| crystal | space group | case | functional | remark | result |
|---|---|---|---|---|---|
| ordered LiBa$_{0.5}$Sr$_{0.5}$Bi | C2/m, monoclinic | - | PET-OMat-S (machine-learned potential) | - | bulk modulus 26 GPa |
| iridium aluminum boride (Ir$_{6}$Al$_{2}$B) | Fm$\bar{3}$m, cubic | (111) surface plane, film 18.1 angstroms in thickness | PBEsol | - | work function 5.45 eV |
| yttrium hexaboride | Pm$\bar{3}$m, cubic | $\mathrm{P_{B}}$ center, 1-in-48 replacement | r2SCAN | - | lattice constant a 4.125 Å; mean distance from the doped site to its 5 nearest neighbours 1.886 Å; change in volume per atom 2.694 % |
| Ca2MnI6 | - | Te substituting for I in a sheet, 1 in 24 | r2SCAN | - | substitution energy 2.05 eV |
| Sn$_{5}$SiGe$_{6}$ | P1, triclinic | $\mathrm{V_{Sn}}^{×}$ center (next to 1 Ge and 3 Sn), relative to the pure elements, supercell of 24 atoms | HSE06 | doubtful: it includes the strain energy of another functional's geometry | formation energy 1.89 eV |
| K2MoO3S | P-1 | P substituting for S, 1 in 4 | r²SCAN+D3(BJ) | - | net spin moment of the cell 1 μB; largest spin moment on one atom 0.439 μB |
| kesterite CZGeS | - | $\mathrm{As_{Ge}}$ center, 1-in-4 replacement | r2SCAN | - | lattice constant a 5.330 Å; lattice constant c 10.55 Å; mean distance from the doped site to its 4 nearest neighbours 2.376 Å; change in volume per atom 1.110 % |
| hafnium titanium germanide (Hf$_{2}$Ti$_{3}$Ge$_{4}$) | P2$_{1}$/c, monoclinic | (100) surface plane, film 12.9 angstroms in thickness | PBEsol | - | density of states within about 0.2 eV of the Fermi level 0.738 states/eV per atom |
| intermetallic Ca$_{5}$Ga$_{2}$Al | Fmmm, orthorhombic | $\mathrm{In_{Ga}}$ center, 1-in-8 replacement | SCAN+rVV10 | doubtful: it includes the strain energy of another functional's geometry | substitution energy -0.04 eV |
| intermetallic Rh$_{4}$NiZn(100) surface | C2/m, monoclinic | film 13.0 angstroms in thickness | PBEsol | - | density of states within about 0.2 eV of the Fermi level 1.582 states/eV per atom |
| NiTi | P31m | - | SCAN | - | net magnetic moment 0.19 μB per atom |
| calcium gold germanide (Ca$_{4}$Au$_{2}$Ge) | R$\bar{3}$m, rhombohedral | (0001) surface plane, film 16.5 angstroms in thickness | PBEsol | - | work function 2.64 eV |
| ordered Rb$_{0.5}$K$_{0.5}$AuS | Amm2, orthorhombic | - | HISS | - | calculated widest gap near the Fermi level 3.330 eV; calculated gap between filled and empty levels 3.330 eV |
| lanthanum oxide (La$_{2}$O) | P4/mmm, tetragonal | (110) surface plane, film 5.1 angstroms in thickness | PBEsol | - | calculated band gap 0.00 eV |
| intermetallic Ba$_{3}$CaMg(001) surface | Cmcm, orthorhombic | film 6.2 angstroms in thickness | r²SCAN+SOC | - | density of states within about 0.2 eV of the Fermi level 1.192 states/eV per atom |
| ordered In$_{0.5}$Al$_{0.5}$Se(100) surface | P$\bar{1}$, triclinic | film 14.8 angstroms in thickness | HISS | - | calculated smallest direct gap 1.951 eV |